Computed values

LAK + Landauer transport predicts that the Σ9(221)[1-10] STGB in CsCl-type RuAl with Si substituted for Ru (solute coverage of 3.75 nm⁻²) (remark: the same calculation in r2SCAN missed its lab check on pure metals' clean boundaries; may not be converged) has a solute contribution to the specific grain boundary resistance of 1.17 fΩ m², a Sharvin-corrected specific resistance of 2.07 fΩ m², a mean electron reflectivity of 74.0 % and an area-normalised Landauer conductance, G/A of 0.3576 ×10¹⁵ S/m².

PBEsol + Landauer transport gives Cu_Al substitution at the Σ3 (111)[1-10] STGB in CsCl-type NiAl (solute coverage of 3.52 nm⁻²) (remark: the same calculation in r2SCAN missed its lab check on pure metals' clean boundaries; the solute hardly binds there; the solute's site lies off the boundary plane; may not be converged) a solute contribution to the specific grain boundary resistance of 0.195 fΩ m², a Sharvin-corrected specific resistance of 0.874 fΩ m², a mean electron reflectivity of 48.7 % and an area-normalised Landauer conductance, G/A of 0.5570 ×10¹⁵ S/m².

PBEsol + Landauer transport gives the symmetric [1-10] tilt boundary Σ19 (116) with H solute in its core in body-centred cubic Mo (interstitial occupancy, solute areal density of 1.63×10¹⁴ cm⁻²) (remark: the same calculation in r2SCAN missed its lab check on pure metals' clean boundaries; may not be converged) a solute contribution to the specific grain boundary resistance of -0.010 fΩ m², a Sharvin-corrected specific resistance of 0.810 fΩ m², a mean electron reflectivity of 50.7 % and an area-normalised Landauer conductance, G/A of 0.6264 ×10¹⁵ S/m².

PBEsol + Landauer transport predicts that the C atom occupying a grain-boundary interstice in hcp Ru, asymmetric 22° boundary, (10 -9 -1 7)/(5 -11 6 7) (site no. 20 of 101 in order of increasing energy from a machine-learning potential, 0.84 solutes per nm²) (remark: the same calculation in r2SCAN missed its lab check on pure metals' clean boundaries) has a solute contribution to the specific grain boundary resistance of 0.003 fΩ m², a Sharvin-corrected specific resistance of 0.670 fΩ m², a R̄ (incident from (10 -9 -1 7) grain) of 50.9 %, a R̄ (incident from (5 -11 6 7) grain) of 52.0 % and an area-normalised Landauer conductance, G/A of 0.7675 ×10¹⁵ S/m².

r2SCAN + Landauer transport predicts that Al segregated at the fcc Ir Σ5 (210)[001] symmetric tilt GB (substitutional (Ir replaced), solute loading 3.03 atoms per nm²) (remark: this method missed its lab check on pure metals' clean boundaries; may not be converged) has a solute contribution to the specific grain boundary resistance of 0.332 fΩ m², a Sharvin-corrected specific resistance of 0.788 fΩ m², a mean electron reflectivity of 61.7 % and an area-normalised Landauer conductance, G/A of 0.7836 ×10¹⁵ S/m².

r2SCAN + Landauer transport gives sulfur at a coherent Σ3 (111)[1-10] twin boundary in face-centered cubic rhodium (substitutional (Rh replaced), solute loading 1.33 atoms per nm²) (remark: this method missed its lab check on pure metals' clean boundaries; may not be converged) a solute contribution to the specific grain boundary resistance of 0.0969 fΩ m², a Sharvin-corrected specific resistance of 0.171 fΩ m², a mean electron reflectivity of 27.4 % and an area-normalised Landauer conductance, G/A of 1.606 ×10¹⁵ S/m².

PBEsol + Landauer transport predicts that sulfur incorporated on the molybdenum sublattice at the [1-10]-axis (112) symmetric tilt grain boundary of C11b-phase MoSi<sub>2</sub> (solute coverage of 4.89 nm⁻²) (remark: the same calculation in r2SCAN missed its lab check on pure metals' clean boundaries; the functionals differ widely on the added resistance; may not be converged; sensitive to the cell, as the crystal has few channels) has a solute contribution to the specific grain boundary resistance of 8.5 fΩ m², a Sharvin-corrected specific resistance of 22.2 fΩ m², a mean electron reflectivity of 76.3 % and an area-normalised Landauer conductance, G/A of 0.03429 ×10¹⁵ S/m².

LAK + Landauer transport gives the MnP-type NiSi (110) twin boundary with S in place of Ni (solute coverage of 1.47 nm⁻²) (remark: the same calculation in r2SCAN missed its lab check on pure metals' clean boundaries; may not be converged) a solute contribution to the specific grain boundary resistance of 0.45 fΩ m², a Sharvin-corrected specific resistance of 1.64 fΩ m², a mean electron reflectivity of 49.5 % and an area-normalised Landauer conductance, G/A of 0.3022 ×10¹⁵ S/m².

PBEsol + Landauer transport gives Al segregated at the fcc Cu Σ5 (210)[001] symmetric tilt GB (substitutional (Cu replaced), solute loading 1.17 atoms per nm²) (remark: the same calculation in r2SCAN missed its lab check on pure metals' clean boundaries; may not be converged) a solute contribution to the specific grain boundary resistance of -0.012 fΩ m², a Sharvin-corrected specific resistance of 0.127 fΩ m², a mean electron reflectivity of 12.8 % and an area-normalised Landauer conductance, G/A of 1.011 ×10¹⁵ S/m².

LAK + Landauer transport predicts that carbon interstitial impurity at the Σ75 asymmetric boundary in bcc tungsten ((3 -4 0)/(2 -11 10), 52.2° misorientation) (site no. 70 of 135 in order of increasing energy from a machine-learning potential, 0.66 solutes per nm²) (remark: the same calculation in r2SCAN missed its lab check on pure metals' clean boundaries) has a solute contribution to the specific grain boundary resistance of 0.060 fΩ m², a Sharvin-corrected specific resistance of 2.07 fΩ m², a R̄ (incident from (3 -4 0) grain) of 59.6 %, a R̄ (incident from (2 -11 10) grain) of 59.3 % and an area-normalised Landauer conductance, G/A of 0.2873 ×10¹⁵ S/m².

LAK + Landauer transport predicts that an interstitial nitrogen impurity at the [001]-axis Σ5 (310) symmetric tilt boundary in Cu3Au-type Al<sub>3</sub>Sc (solute coverage of 0.95 nm⁻²) (remark: the same calculation in r2SCAN missed its lab check on pure metals' clean boundaries; may not be converged) has a solute contribution to the specific grain boundary resistance of 0.1 fΩ m², a Sharvin-corrected specific resistance of 1.91 fΩ m², a mean electron reflectivity of 52.5 % and an area-normalised Landauer conductance, G/A of 0.2744 ×10¹⁵ S/m².